* isolated neutral Ar–Mn atom pair, lowest-lying state found, unrestricted orbitals: scalar-relativistic r2SCAN number of spin-up minus spin-down electrons with the atoms 0.2 Å apart 1, number of spin-up minus spin-down electrons with the atoms 0.25 Å apart 1, number of spin-up minus spin-down electrons with the atoms 0.3 Å apart 1, number of spin-up minus spin-down electrons with the atoms 0.35 Å apart 1, number of spin-up minus spin-down electrons with the atoms 0.4 Å apart 1, number of spin-up minus spin-down electrons with the atoms 0.45 Å apart 1
* fluorinated silica glass (SiOF) at 7 at.% F (simulated as Si36F8O68), one NH3 molecule, at the bottleneck of one simulation cell, centered 2.26 Å from the nearest atom of the unperturbed glass, shortest guest–host contact H···O 2.19 Å: rev-vdW-DF2 on r2SCAN+rVV10 geometries (remark: not checked against measurements; the glass is a bond-switching model; a lower path may be missing) overall permeation barrier along the optimal minimum-energy path (MEP) through the glass, referenced to the isolated gas species 0.27 eV, Ea for diffusion (highest transition state on the easiest route through the glass vs. the most stable site) 0.77 eV
* H2O2 adsorbed on bare Co(0001), coverage 1.19 per nm², reacted: split into 2 × OH (on Co), 1 O-O bond opened: RPBE (remark: the same calculation in r2SCAN+rVV10 missed its lab check; other products may be lower) reactive adsorption energy from the gas (negative if exothermic) -3.57 eV
* SiO2 on 3C-SiC(001), Si atom (bonded to 1 H at 1.44 Å, 1 O at 1.61 Å and 2 C at 1.85 Å; 0.8 Å into the 3C-SiC from the interface) in a stack: HSE06 ΔSCF (remark: atoms' shifts narrowly missed their lab check; one small model of the interface; the frozen core made Si's shifts 12% too large in test molecules) core-level Si 2p binding-energy shift (relative to the mean line inside the 3C-SiC) -0.04 eV